Calculated properties

[r2SCAN+rVV10] Fr2TbAgBr6 (Fm-3m): ΔEf = -1.81 eV per atom
[r²SCAN] LaPuO2Te (I4mm): volume per atom = 21.5 A^3/atom
[r²SCAN] Na2BaCuF8 (P-1): n(Ba 5p) per atom summed over filled states = 5.9, normalized first moment of the occupied Ba 5p projected density of states about the VBM = -9.04 eV, n(Cu 3d) per atom summed over filled states = 8.7, normalized first moment of the occupied Cu 3d projected density of states about the VBM = -3.19 eV, n(F 2p) per atom summed over filled states = 5.6, normalized first moment of the occupied F 2p projected density of states about the VBM = -1.94 eV
[r²SCAN] YScMg14 (P4/mmm): n(Y 4d) per atom summed over filled states = 3.2, occupied Y 4d band center relative to the Fermi level = -1.26 eV, n(Sc 3d) per atom summed over filled states = 2.4, occupied Sc 3d band center relative to the Fermi level = -0.98 eV
[r²SCAN] LuRhPo (F-43m): density of states at the Fermi level = 0.049 per eV per atom
[r2SCAN+U] NiMn5(PO4)6 (R3): mean Ni Bader volume = 8.5 Å3, mean Mn Bader volume = 8.5 Å3, mean P Bader volume = 2.8 Å3, mean O Bader volume = 14.7 Å3
[r²SCAN] PdPt2Bi2 (R-3m): elastic stiffness constant C11 = 152 GPa, elastic stiffness constant C12 = 115 GPa, elastic stiffness constant C13 = 94.4 GPa, elastic stiffness constant C33 = 166 GPa, elastic stiffness constant C44 = 42.8 GPa, elastic stiffness constant C14 = 9.9 GPa
[HSE06] ReTe2 (P-1): computed minimum vertical gap between the valence and conduction bands = 1.25 eV, computed fundamental gap including spin–orbit effects = 0.82 eV, computed minimum vertical band gap in the presence of SOC = 1.14 eV